* Sc$_{2}$AlN (space group P6$_{3}$/mmc, hexagonal): r2SCAN+rVV10 E$_{f}$ -1.30 eV/atom
* NiAu$_{2}$Zn (space group Fm-3m, cubic): WC E$_{f}$ -0.11 eV/atom
* Pd$_{4}$AuGaP (space group P4/mmm, tetragonal): r2SCAN+D3(BJ) E$_{f}$ -0.50 eV/atom
* ZrTiC2 (space group Pmmn): PET-OMAD-S (machine-learned potential) E$_{f}$ -0.87 eV/atom
* Sc$_{4}$InAlN$_{6}$ (space group C2/m, monoclinic): r2SCAN+D3(BJ)+SOC E$_{f}$ -1.69 eV/atom
* In$_{3}$Ga$_{3}$S$_{3}$TeSe$_{2}$ (space group P31m, trigonal): DFT-LDA E$_{f}$ -0.50 eV/atom
* CuGe$_{2}$Te$_{3}$ (space group Imm2, orthorhombic): r²SCAN E$_{f}$ 0.01 eV/atom
* NbMo$_{2}$SiC$_{4}$ (space group P3m1, trigonal): BLYP (remark: doubtful: it includes the strain energy of another functional's geometry) E$_{f}$ 0.01 eV/atom
* Sn$_{5}$SiAs$_{6}$ (space group Cm, monoclinic): PET-MAD-S 1.6+D3(BJ) (machine-learned potential) E$_{f}$ -0.05 eV/atom
* NaLi$_{2}$I$_{3}$Br$_{6}$ (space group C2/m, monoclinic): HSE E$_{f}$ -0.92 eV/atom
* BaAuSi$_{3}$ (space group I4mm, tetragonal): SevenNet-0 (machine-learned potential) E$_{f}$ -0.37 eV/atom
* HfNb2Mo (space group Immm): HSE (remark: doubtful: it includes the strain energy of another functional's geometry) E$_{f}$ -0.04 eV/atom
* Au7Pt (space group Fm-3m): LDA+SOC (remark: doubtful: it includes the strain energy of another functional's geometry) E$_{f}$ 0.03 eV/atom
* HgAl$_{4}$As$_{4}$Se (space group R3m, rhombohedral): GGA-PBEsol E$_{f}$ -0.40 eV/atom
* HfZrRuN$_{3}$ (space group P3m1, trigonal): PET-OMat-S (machine-learned potential) E$_{f}$ -1.10 eV/atom
* KScTeSe (space group P1): r²SCAN E$_{f}$ -1.67 eV/atom